DFT results

At the DD-PBE0 on HSE06 geometries level, the iron interstitial (Fe(i)) in alpha-Al2O3 (charge +3, spin 1/2, about Ci symmetry, nucleus: O with 1 Fe at 1.89 Å and 4 Al at 1.90 to 2.14 Å, 1.89 Å from the atom with the most spin, mean of 2 alike) (remark: the sign means little, as η is near 1) shows a ¹⁷O quadrupolar coupling constant C_Q of -3.03 MHz. According to DFT-PBEsol, wurtzite-type AlN with lutetium substituted on 16.7% of the cation sites ((0001) film, +3% biaxial strain, one Al40Lu8N48 SQS) (remark: the same calculation in r2SCAN+rVV10 missed its lab check) has an electronic dielectric constant in the basal plane of 5.10 and a high-frequency relative permittivity ε_∞ along c of 5.35.